r2SCAN meta-GGA run on Au₅Ag₄Sb in P3m1, trigonal, at 4 GPa finished: average DOS within approximately ±0.2 eV of the Fermi level = 0.247 states/eV per atom
vdW-DF2 run on Zr₄PtSi₄ in C2/m, monoclinic finished: average DOS within approximately ±0.2 eV of the Fermi level = 0.533 states/eV per atom